Task: estimate the RPBE result for an Ga3≡N• dangling bond near the Si₃N₄/polar GaN interfaces (0.8 Å into the GaN from interface 2, the N face, (000-1), of GaN against Si3N4, total charge 0, reaction: N-H + H′2 → N-H′ + HH′) (remark: one path at one site in one model; an end point may not be fully relaxed; the path dips below its start; not checked against measurements).
Answer: IS energy vs. isolated neutral passivated site + H₂(g) 0.83 eV